DFT results

4H-CSi, interstitial Cu atom, 4H polytype, charge state +1 by r2SCAN => Bader charge of C (mean over 4 atoms 2.0 Å from the defect's centre) -2.63 e, Bader charge of Si (mean over 6 atoms 2.3 Å from the defect's centre) 2.72 e, Bader charge of C (mean over 5 atoms 3.6 Å from the defect's centre) -2.77 e